Simulation summary

C dangling bond (backed by three Si, a C adatom over a second-layer C) near the interface of SiO2 on the polar faces of 4H-SiC, 0.5 Å into the amorphous SiO2 from interface 1, the Si face, (0001), of 4H-SiC against SiO2, total charge 0, reaction: C• + H2 → C-H + H; r2SCAN+rVV10 (remark: one path at one site in one model; the released atom ends up bonded, not free; the same calculation in HSE06 missed its lab check); forward activation energy 0.56 eV; reverse reaction barrier 2.69 eV; ΔE_rxn -2.13 eV